Compound	Symmetry	Functional	Remark	Result
RbMgH2F	P4/mmm	WC	-	elastic constant C13 24.40 GPa; elastic constant C33 104.2 GPa; elastic constant C44 40.73 GPa; Poisson's ratio (Hill average) 0.174; longitudinal speed of sound in a polycrystal 5.331 km/s; transverse speed of sound in a polycrystal 3.349 km/s
AlCu2Mo	P4mm	DFT-PBEsol	-	elastic constant C13 157.8 GPa; elastic constant C33 195.9 GPa; elastic constant C44 128.5 GPa; Drude plasma energy (mean over directions) 5.121 eV; Drude plasma energy (in the basal plane) 5.478 eV; Drude plasma energy (along c) 4.319 eV
Y2AsTe	R-3m	DFT-PBEsol	-	elastic constant C13 53.72 GPa; elastic constant C33 114.4 GPa; elastic constant C44 62.94 GPa; Poisson's ratio (Hill average) 0.246; longitudinal speed of sound in a polycrystal 4.702 km/s; transverse speed of sound in a polycrystal 2.727 km/s
Cd2BiSbO6	R-3	DFT-PBEsol	-	elastic constant C13 83.47 GPa; elastic constant C33 121.9 GPa; elastic constant C44 55.76 GPa; Poisson's ratio (Hill average) 0.309; longitudinal speed of sound in a polycrystal 5.005 km/s; transverse speed of sound in a polycrystal 2.632 km/s
ordered Mg0.8Cd0.2S	R3m	DFT-PBEsol	-	elastic constant C13 40.67 GPa; elastic constant C33 94.92 GPa; elastic constant C44 15.62 GPa; Poisson's ratio (Hill average) 0.361; longitudinal speed of sound in a polycrystal 5.568 km/s; transverse speed of sound in a polycrystal 2.593 km/s
ZnHg2Mg2S5	R3m	DFT-PBEsol	-	elastic constant C13 42.97 GPa; elastic constant C33 98.84 GPa; elastic constant C44 15.57 GPa; Poisson's ratio (Hill average) 0.365; longitudinal speed of sound in a polycrystal 4.183 km/s; transverse speed of sound in a polycrystal 1.930 km/s
Co4Ni5	I4/mmm	DFT-PBEsol	-	elastic constant C13 188.0 GPa; elastic constant C33 331.6 GPa; elastic constant C44 170.5 GPa; largest spin moment on one atom 1.674 μB; Poisson's ratio (Hill average) 0.282; longitudinal speed of sound in a polycrystal 6.512 km/s
ordered SrTe0.25Se0.75	R-3m	DFT-PBEsol	-	elastic constant C13 29.65 GPa; elastic constant C33 68.66 GPa; elastic constant C44 35.62 GPa; Poisson's ratio (Hill average) 0.237; longitudinal speed of sound in a polycrystal 4.072 km/s; transverse speed of sound in a polycrystal 2.389 km/s
TaBaN2	R-3m	DFT-HSE06	-	elastic constant C13 89.80 GPa; elastic constant C33 344.0 GPa; elastic constant C44 117.4 GPa; Poisson's ratio (Hill average) 0.224; longitudinal speed of sound in a polycrystal 5.827 km/s; transverse speed of sound in a polycrystal 3.476 km/s
Sn2ZnBeAs4	I-4	DFT-PBEsol	-	elastic constant C13 46.48 GPa; elastic constant C33 100.6 GPa; elastic constant C44 47.69 GPa; Poisson's ratio (Hill average) 0.256; longitudinal speed of sound in a polycrystal 4.582 km/s; transverse speed of sound in a polycrystal 2.624 km/s
In2BaP2	R-3m	DFT-r2SCAN	-	elastic constant C13 29.90 GPa; elastic constant C33 105.3 GPa; elastic constant C44 34.35 GPa; Poisson's ratio (Hill average) 0.234; longitudinal speed of sound in a polycrystal 4.418 km/s; transverse speed of sound in a polycrystal 2.602 km/s
SnHgBa	P-6m2	DFT-HSE06	-	elastic constant C13 13.92 GPa; elastic constant C33 51.25 GPa; elastic constant C44 17.10 GPa; Poisson's ratio (Hill average) 0.234; longitudinal speed of sound in a polycrystal 2.969 km/s; transverse speed of sound in a polycrystal 1.750 km/s
Al2RhRu	P4/mmm	DFT-r2SCAN	-	elastic constant C13 138.3 GPa; elastic constant C33 381.6 GPa; elastic constant C44 130.1 GPa; Poisson's ratio (Hill average) 0.257; longitudinal speed of sound in a polycrystal 6.943 km/s; transverse speed of sound in a polycrystal 3.971 km/s
ordered MgSe0.4Te0.6	R3m	DFT-PBEsol	-	elastic constant C13 27.49 GPa; elastic constant C33 65.56 GPa; elastic constant C44 10.47 GPa; Poisson's ratio (Hill average) 0.356; longitudinal speed of sound in a polycrystal 3.945 km/s; transverse speed of sound in a polycrystal 1.863 km/s
Ti2GaO	R3m	DFT-PBEsol	-	elastic constant C13 132.3 GPa; elastic constant C33 280.4 GPa; elastic constant C44 86.04 GPa; Poisson's ratio (Hill average) 0.301; longitudinal speed of sound in a polycrystal 6.704 km/s; transverse speed of sound in a polycrystal 3.577 km/s
Ga2Mn2La	I4/mmm	DFT-PBEsol	not the ground state	elastic constant C13 70.84 GPa; elastic constant C33 110.3 GPa; elastic constant C44 48.76 GPa; largest spin moment on one atom 2.642 μB; Poisson's ratio (Hill average) 0.332; longitudinal speed of sound in a polycrystal 4.255 km/s
ZnPt2Rh	P4/mmm	DFT-PBEsol	-	elastic constant C13 198.5 GPa; elastic constant C33 320.8 GPa; elastic constant C44 111.4 GPa; Drude plasma energy (mean over directions) 6.406 eV; Drude plasma energy (in the basal plane) 6.566 eV; Drude plasma energy (along c) 6.072 eV
ordered In0.6Al0.4P	I-4m2	DFT-r2SCAN	-	elastic constant C13 59.48 GPa; elastic constant C33 112.6 GPa; elastic constant C44 52.64 GPa; Poisson's ratio (Hill average) 0.277; Vickers hardness (empirical estimate) 6.123 GPa; longitudinal speed of sound in a polycrystal 5.795 km/s
MoRb2Cl4Br2	I4/mmm	DFT-PBEsol	-	elastic constant C13 10.71 GPa; elastic constant C33 17.88 GPa; elastic constant C44 9.00 GPa; largest spin moment on one atom 1.426 μB; Poisson's ratio (Hill average) 0.295; longitudinal speed of sound in a polycrystal 2.454 km/s
TaVRu2	P4/mmm	DFT-PBEsol	-	elastic constant C13 240.2 GPa; elastic constant C33 315.9 GPa; elastic constant C44 84.96 GPa; Poisson's ratio (Hill average) 0.374; longitudinal speed of sound in a polycrystal 5.435 km/s; transverse speed of sound in a polycrystal 2.441 km/s
ZrSc3	P4/mmm	DFT (LDA)	-	elastic constant C13 55.53 GPa; elastic constant C33 92.97 GPa; elastic constant C44 44.21 GPa; Poisson's ratio (Hill average) 0.300; longitudinal speed of sound in a polycrystal 5.079 km/s; transverse speed of sound in a polycrystal 2.717 km/s
RbAlSe2	R-3m	BEEF-vdW	-	elastic constant C13 18.74 GPa; elastic constant C33 83.14 GPa; elastic constant C44 22.16 GPa; Poisson's ratio (Hill average) 0.265; longitudinal speed of sound in a polycrystal 4.056 km/s; transverse speed of sound in a polycrystal 2.293 km/s
Lu2NO	R-3m	DFT-PBEsol	-	elastic constant C13 109.3 GPa; elastic constant C33 316.0 GPa; elastic constant C44 140.6 GPa; Drude plasma energy (mean over directions) 6.240 eV; Drude plasma energy (in the basal plane) 6.471 eV; Drude plasma energy (along c) 5.751 eV
ZnNiPdLa	R3m	DFT-HSE06	-	elastic constant C13 56.13 GPa; elastic constant C33 121.0 GPa; elastic constant C44 24.78 GPa; Poisson's ratio (Hill average) 0.339; longitudinal speed of sound in a polycrystal 3.914 km/s; transverse speed of sound in a polycrystal 1.932 km/s
WPd2Ag	P4/mmm	DFT-HSE06	-	elastic constant C13 131.8 GPa; elastic constant C33 225.1 GPa; elastic constant C44 85.79 GPa; Poisson's ratio (Hill average) 0.316; longitudinal speed of sound in a polycrystal 4.513 km/s; transverse speed of sound in a polycrystal 2.340 km/s
GaCd2CuSe4	I-4	HSE12s	-	elastic constant C13 47.34 GPa; elastic constant C33 72.61 GPa; elastic constant C44 31.23 GPa; Poisson's ratio (Hill average) 0.325; longitudinal speed of sound in a polycrystal 3.969 km/s; transverse speed of sound in a polycrystal 2.021 km/s
Al2NbCu	P4/mmm	DFT-r2SCAN	-	elastic constant C13 92.37 GPa; elastic constant C33 251.9 GPa; elastic constant C44 101.4 GPa; Poisson's ratio (Hill average) 0.236; longitudinal speed of sound in a polycrystal 6.800 km/s; transverse speed of sound in a polycrystal 3.998 km/s
Zr2AuAg	P4/mmm	DFT-PBEsol	-	elastic constant C13 122.7 GPa; elastic constant C33 183.8 GPa; elastic constant C44 75.10 GPa; Drude plasma energy (mean over directions) 6.710 eV; Drude plasma energy (in the basal plane) 7.108 eV; Drude plasma energy (along c) 5.834 eV
BiNaSe2	R3m	DFT-PBEsol	-	elastic constant C13 19.96 GPa; elastic constant C33 67.54 GPa; elastic constant C44 10.94 GPa; Poisson's ratio (Hill average) 0.304; longitudinal speed of sound in a polycrystal 3.162 km/s; transverse speed of sound in a polycrystal 1.679 km/s
Ga2LiNaSe4	I-4	DFT-PBEsol	-	elastic constant C13 30.41 GPa; elastic constant C33 32.75 GPa; elastic constant C44 19.62 GPa; Poisson's ratio (Hill average) 0.348; longitudinal speed of sound in a polycrystal 3.486 km/s; transverse speed of sound in a polycrystal 1.683 km/s
AlVO2	R-3m	DFT-PBEsol	-	elastic constant C13 120.5 GPa; elastic constant C33 530.3 GPa; elastic constant C44 87.93 GPa; Poisson's ratio (Hill average) 0.287; longitudinal speed of sound in a polycrystal 8.325 km/s; transverse speed of sound in a polycrystal 4.550 km/s
LuRuZn2	I4/mmm	DFT-PBEsol	-	elastic constant C13 103.9 GPa; elastic constant C33 164.7 GPa; elastic constant C44 73.26 GPa; Drude plasma energy (mean over directions) 5.000 eV; Drude plasma energy (in the basal plane) 5.230 eV; Drude plasma energy (along c) 4.505 eV